Computed values

When the Ga vacancy at the Ga core of the 30° Shockley partial in GaP in F-43m (Burgers vector 1/6⟨112⟩, line along ⟨110⟩, glide plane (111), core structure: glide set, with its core atoms paired along the line, one defect per 15.4 Å of line) is calculated with HSE06 on r2SCAN geometries (remark: the same calculation in r2SCAN missed its lab check in Si; includes the potential of a charged line, which depends on the cell), the defect–dislocation binding energy at E<sub>F</sub> = E<sub>V</sub> + 0.71 eV, positive for attraction is 1.73 eV and the defect–dislocation binding energy at E<sub>F</sub> = E<sub>V</sub> + 1.96 eV, positive for attraction is 0.37 eV.
We ran r2SCAN meta-GGA on a vacant Ge site at the Shockley partial with a 90° angle between line and Burgers vector in cubic germanium (Ge) in Fd-3m, no. 227 (Burgers vector 1/6⟨112⟩, line along ⟨110⟩, glide plane (111), core structure: glide set, with the single-period reconstruction, one defect per 16.1 Å of line) (remark: this method missed its lab check in Si; may include the metastable core's own relaxation) and found that its defect–dislocation binding energy at E<sub>F</sub> = E<sub>V</sub> + 0.02 eV, positive for attraction is 1.95 eV and its defect–dislocation binding energy at E<sub>F</sub> = E<sub>V</sub> + 0.25 eV, positive for attraction is 1.85 eV.
We ran r2SCAN meta-GGA on Si on Al's site at the As core of the 90° Shockley partial in AlAs in F-43m (Burgers vector 1/6⟨112⟩, line along ⟨110⟩, glide plane (111), core structure: glide set, with the double-period reconstruction, one defect per 16.1 Å of line) (remark: this method missed its lab check in Si; only the best place tried, as it's hardly bound or is repelled; includes the potential of a charged line, which depends on the cell) and found that its segregation energy to the dislocation for charge state +1, sign chosen so that positive means attraction is 0.02 eV.
When substitutional As on the In site at the P-core 30° Shockley partial in cubic indium phosphide (InP) in F-43m, no. 216 (Burgers vector 1/6⟨112⟩, line along ⟨110⟩, glide plane (111), core structure: glide set, with its core atoms paired along the line, one defect per 16.7 Å of line) is calculated with dielectric-dependent r2SCAN hybrid on r2SCAN geometries (remark: the same calculation in r2SCAN missed its lab check in Si), the binding energy to the dislocation (positive = attractive) for a mid-gap Fermi level, charge state 0 at the core and +1 in the bulk is 0.75 eV.
When Cd on B's site at the As core of the 30° Shockley partial in BAs in F-43m (Burgers vector 1/6⟨112⟩, line along ⟨110⟩, glide plane (111), core structure: glide set, with its core atoms paired along the line, one defect per 13.5 Å of line) is calculated with HSE06 on r2SCAN geometries (remark: the same calculation in r2SCAN missed its lab check in Si), the segregation energy to the dislocation for charge state 0, sign chosen so that positive means attraction is 1.67 eV.
When Ta on Mo's site at the ⟨100⟩ edge dislocation in Mo in Im-3m (Burgers vector ⟨100⟩, line along ⟨011⟩, glide plane (011), one defect per 8.9 Å of line) is calculated with DFT (PBEsol) (remark: the same calculation in r2SCAN missed its lab check in other metals), the segregation energy to the dislocation, sign chosen so that positive means attraction is 0.23 eV.
We ran HSE06 on r2SCAN geometries on substitutional Co on the Ga site at a pure-edge threading dislocation (b = a) in hexagonal gallium nitride (GaN) in P6<sub>3</sub>mc, no. 186 (Burgers vector 1/3⟨11-20⟩, line along [0001], glide plane (1-100), core structure: 8 ring, one defect per 10.4 Å of line) (remark: the same calculation in r2SCAN missed its lab check in Si; the clean core has a lower form, which was corrected for) and found that its defect–dislocation binding energy at E<sub>F</sub> = E<sub>V</sub> + 0.65 eV, positive for attraction is 0.92 eV and its defect–dislocation binding energy at E<sub>F</sub> = E<sub>V</sub> + 2.84 eV, positive for attraction is 0.89 eV.
We ran RPBE on Rh at an Co lattice site, (0001)⟨11-20⟩ edge dislocation, in hexagonal cobalt (Co) in P6<sub>3</sub>/mmc, no. 194 (Burgers vector 1/3⟨11-20⟩, line along ⟨1-100⟩, glide plane (0001), one defect per 8.7 Å of line) (remark: the same calculation in r2SCAN missed its lab check in other metals) and found that its segregation energy to the dislocation, sign chosen so that positive means attraction is 0.21 eV.
We ran r2SCAN meta-GGA on Cr dopant on the Si sublattice at the C core of the 90° Shockley partial on the basal plane in hexagonal silicon carbide (SiC) in P6<sub>3</sub>mc, no. 186 (4H polytype, Burgers vector 1/3⟨1-100⟩, line along ⟨11-20⟩, glide plane (0001), core structure: glide set, with the single-period reconstruction, one defect per 12.3 Å of line) (remark: this method missed its lab check in Si) and found that its segregation energy to the dislocation for charge state 0, sign chosen so that positive means attraction is 0.99 eV and its segregation energy to the dislocation for charge state -1, sign chosen so that positive means attraction is 1.11 eV.
We ran r2SCAN meta-GGA on As substituting for Ga at the As core of a pure-edge Lomer dislocation in cubic gallium arsenide (GaAs) in F-43m, no. 216 (Burgers vector 1/2⟨110⟩, line along ⟨110⟩, glide plane (001), core structure: 5/7 ring, one defect per 16.0 Å of line) (remark: this method missed its lab check in Si; the crystal between the cell's cores is strongly sheared) and found that its defect–dislocation binding energy at E<sub>F</sub> = E<sub>V</sub> + 0.24 eV, positive for attraction is 0.69 eV and its defect–dislocation binding energy at E<sub>F</sub> = E<sub>V</sub> + 0.37 eV, positive for attraction is 0.82 eV.
When Os at an Ru lattice site, (0001)⟨11-20⟩ edge dislocation, in hexagonal ruthenium (Ru) in P6<sub>3</sub>/mmc, no. 194 (Burgers vector 1/3⟨11-20⟩, line along ⟨1-100⟩, glide plane (0001), one defect per 9.3 Å of line) is calculated with r2SCAN on PBEsol geometries (remark: this method missed its lab check in other metals), the segregation energy to the dislocation, sign chosen so that positive means attraction is 0.05 eV.
When Sb on Al's site at the Sb core of the 30° Shockley partial in AlSb in F-43m (Burgers vector 1/6⟨112⟩, line along ⟨110⟩, glide plane (111), core structure: glide set, with its core atoms paired along the line, one defect per 17.5 Å of line) is calculated with HSE06 on r2SCAN geometries (remark: the same calculation in r2SCAN missed its lab check in Si; includes the potential of a charged line, which depends on the cell), the defect–dislocation binding energy at E<sub>F</sub> = E<sub>V</sub> + 0.14 eV, positive for attraction is -0.09 eV and the defect–dislocation binding energy at E<sub>F</sub> = E<sub>V</sub> + 1.01 eV, positive for attraction is 1.09 eV.
We ran r2SCAN meta-GGA on tantalum replacing silicon at the Frank partial dislocation bordering an inserted extra plane in cubic silicon (Si) in Fd-3m, no. 227 (Burgers vector 1/3⟨111⟩, line along ⟨110⟩, fault plane (111), core structure: 5/7 ring, with every atom fourfold, one defect per 15.4 Å of line) (remark: this method missed its lab check) and found that its segregation energy to the dislocation for charge state 0, sign chosen so that positive means attraction is 2.13 eV and its segregation energy to the dislocation for charge state +1, sign chosen so that positive means attraction is 2.11 eV.
When interstitial B at the 1/2⟨111⟩ screw dislocation in Nb in Im-3m (Burgers vector 1/2⟨111⟩, line along ⟨111⟩, one defect per 8.5 Å of line) is calculated with DFT (PBEsol) (remark: the same calculation in r2SCAN missed its lab check in other metals), the segregation energy to the dislocation, sign chosen so that positive means attraction is 0.58 eV.
We ran RPBE on PBEsol geometries on vanadium on the zirconium site at the prism-plane a-type edge dislocation in hexagonal zirconium (Zr) in P6<sub>3</sub>/mmc, no. 194 (Burgers vector 1/3⟨11-20⟩, line along [0001], glide plane (1-100), one defect per 10.2 Å of line) (remark: the same calculation in r2SCAN missed its lab check in other metals) and found that its segregation energy to the dislocation, sign chosen so that positive means attraction is 0.66 eV.
We ran r2SCAN meta-GGA on the Zn vacancy at the perfect basal screw dislocation in ZnO in P63mc (Burgers vector 1/3⟨11-20⟩, line along ⟨11-20⟩, core structure: shuffle set, in the middle of a six-membered ring, one defect per 12.9 Å of line) (remark: this method missed its lab check in Si) and found that its segregation energy to the dislocation for charge state -2, sign chosen so that positive means attraction is 0.94 eV, its segregation energy to the dislocation for charge state 0, sign chosen so that positive means attraction is 0.90 eV and its segregation energy to the dislocation for charge state -1, sign chosen so that positive means attraction is 0.90 eV.
When H interstitial at an a-type TED in hexagonal aluminum nitride (AlN) in P6<sub>3</sub>mc, no. 186 (Burgers vector 1/3⟨11-20⟩, line along [0001], glide plane (1-100), core structure: 4 ring, one defect per 10.0 Å of line) is calculated with r2SCAN meta-GGA (remark: this method missed its lab check in Si; the clean core has a lower form, which was corrected for; the core shifts or is rebuilt, so it depends on the defects' spacing), the defect–dislocation binding energy at E<sub>F</sub> = E<sub>V</sub> + 0.56 eV, positive for attraction is 2.21 eV and the defect–dislocation binding energy at E<sub>F</sub> = E<sub>V</sub> + 3.09 eV, positive for attraction is 2.83 eV.
We ran dielectric-dependent r2SCAN hybrid on r2SCAN geometries on V_N at the perfect screw dislocation core in cubic boron nitride (BN) in F-43m, no. 216 (Burgers vector 1/2⟨110⟩, line along ⟨110⟩, lowest core structure found, one defect per 10.2 Å of line) (remark: the same calculation in r2SCAN missed its lab check in Si) and found that its segregation energy to the dislocation for charge state +1, sign chosen so that positive means attraction is 2.05 eV.
When interstitial Cl at the 1/2⟨111⟩ edge dislocation in Ta in Im-3m (Burgers vector 1/2⟨111⟩, line along ⟨112⟩, glide plane (110), one defect per 8.0 Å of line) is calculated with RPBE on PBEsol geometries (remark: the same calculation in r2SCAN missed its lab check), the segregation energy to the dislocation, sign chosen so that positive means attraction is 1.46 eV.
When substitutional Os on the Al site at the 1/2⟨110⟩ 60° dislocation in cubic aluminum (Al) in Fm-3m, no. 225 (Burgers vector 1/2⟨110⟩, line along ⟨110⟩, glide plane (111), one defect per 8.5 Å of line) is calculated with DFT (PBEsol) (remark: the same calculation in r2SCAN missed its lab check), the segregation energy to the dislocation, sign chosen so that positive means attraction is 0.26 eV.